First-principles data

When AgCu3 in No. 47 is calculated with HSE06 (remark: doubtful: it includes the strain energy of another functional's geometry), the heat of formation is 0.07 eV atom⁻¹.

We ran PBEsol+DMFT on ZrPd2O6 in No. 162 and found that its largest long-lived d-shell local moment in the paramagnetic state is 0.000 Bohr magnetons and its instantaneous d-shell moment (maximum over sites) is 1.100 Bohr magnetons.

We ran HISS on ScNi4Cu in F-43m (at 6 GPa) and found that its lowest zone-center optical phonon frequency (negative if imaginary) is 124.5 cm-1.

When InAl2BN4 in No. 111 ((001) plane strained biaxially by +1%) is calculated with MS2, the calculated band gap Eg is 2.07 eV.